DFT results

orthorhombic GdMnO3, (001) surface, 10.6 Å film / HSE12 (remark: not the ground state) / maximum spin magnetic moment on a single atom 6.949 Bohr magnetons